First-principles data

## MnFe7 (Cmmm), (100) surface, 4.2 Å film
HSE12s results
remark: doubtful
vacuum work function: 3.54 eV

## Mg3Ir2RhGa3 (P-62m), (10-10) surface, 18.8 Å film
PBEsol results
vacuum work function: 4.25 eV

## Pt4Ni3Sn(1 0 0) slab (I4/mmm), 7.8 Å thick film
PBEsol results
vacuum work function: 5.14 eV

## AgCuO2 (P21/c), (001) surface, 9.6 Å film
LDA results
vacuum work function: 5.80 eV

## Y3Pt (Pnma), (001) surface, 6.4 Å film
r²SCAN results
vacuum work function: 3.26 eV

## ScZn2Ga2(1 0 0) slab (I4/mmm), 5.9 Å thick film
HSE06 results
vacuum work function: 4.38 eV

## LaAgCu (C2/m), (100) surface, 8.1 Å film
WC results
vacuum work function: 1.99 eV

## Ni5Zn2As(1 0 0) slab (I4/mmm), 9.0 Å thick film
r2SCAN+rVV10 results
vacuum work function: 4.75 eV

## Nb2CN(1 1 0) slab (Cmc21), 8.2 Å thick film
PBEsol results
vacuum work function: 3.03 eV

## Sn4Bi2P(10-11) slab (R-3m), 11.0 Å thick film
r²SCAN results
vacuum work function: 4.14 eV

## ScZr8, (001)-oriented film, roughly 9 angstroms thick
HLE17 results
vacuum work function: 3.79 eV

## body-centered tetragonal Ga(1 1 0) slab, 10.0 Å thick film
PBEsol+D3 results
vacuum work function: 4.31 eV
measured: Ga (Cmce): work function = 4.16 eV (mean of literature values, surface cleanliness less certain)

## NiAs-type AlP(10-10) slab (P63/mmc), 9.3 Å thick film
r²SCAN results
vacuum work function: 5.88 eV

## Nb2Co3Cu(0 1 0) slab (Ama2), 4.1 Å thick film
HSE06 results
vacuum work function: 3.90 eV

## NiAsS(1 0 0) slab (Pca21), 8.4 Å thick film
r²SCAN results
vacuum work function: 5.02 eV

## IrNiSi (F-43m), (110) surface, 11.5 Å film
r²SCAN results
vacuum work function: 5.03 eV

## Hf2NbVN4(0 1 0) slab (Cm), 6.2 Å thick film
r²SCAN results
vacuum work function: 3.46 eV

## V2W (P63/mmc), (10-10) surface, 8.5 Å film
r²SCAN results
vacuum work function: 4.52 eV

## Ca5Zn4Ga(1 0 1) slab (P4/mmm), 10.6 Å thick film
PBEsol results
vacuum work function: 3.10 eV

## SrPtAs(11-20) slab (P-6m2), 6.4 Å thick film
r²SCAN results
vacuum work function: 3.62 eV

## Ni5Al(10-10) slab (P-62m), 3.7 Å thick film
HSE06 results
remark: doubtful
vacuum work function: 4.21 eV

## ScZrZn3(0 0 1) slab (Cmcm), 8.5 Å thick film
SG4 results
vacuum work function: 3.90 eV

## YScAuAg (P4mm), (110) surface, 7.3 Å film
r2SCAN+SOC results
vacuum work function: 3.36 eV

## HfZr2Zn3(1 1 0) slab (P4/mmm), 4.6 Å thick film
SOGGA results
remark: doubtful: the cell's symmetry or starting geometry may have kept it from a lower structure
vacuum work function: 4.14 eV

## Sc3In2Te6(1 1 0) slab (C2/m), 17.8 Å thick film
PBEsol results
vacuum work function: 4.75 eV

## Hf3Ti2Se10, sheet
PBEsol results
vacuum work function: 5.30 eV

## BaCuSn3(1 0 0) slab (I4mm), 7.3 Å thick film
PBEsol results
vacuum work function: 3.76 eV

## Au2BrI, Zn incorporated on the Au sublattice in a sheet, 25% Zn-doped
WC results
remark: doubtful
vacuum work function: 4.49 eV

## Ag3ZnIn8, (111)-oriented film, approximately 11 Å thick, with Ga on the outermost In sites
r²SCAN results
remark: doubtful
vacuum work function: 4.16 eV

## Hf2SnSe6 (P-31m), 2D sheet, 4 ML
LDA results
remark: doubtful
vacuum work function: 5.96 eV

## Pd2Al(1 1 0) slab (I4/mmm), 14.5 Å thick film
HSE06 results
vacuum work function: 4.65 eV

## Co2PtNi3 (R-3m), (0001) surface, 6.2 Å film
PBEsol results
vacuum work function: 5.11 eV